## Σ3 (771)/(113)[1-10] asymmetric tilt grain boundary in rock-salt TiN
DFT-r2SCAN results
remark: not checked against measurements
γGB: 1.62 J/m^2
interface excess volume per area: 0.40 angstrom

## the Σ83 (735)[11-2] symmetric tilt grain boundary in rock-salt MgO
DFT-PBEsol results
remark: not checked against measurements
γGB: 2.438 J/m^2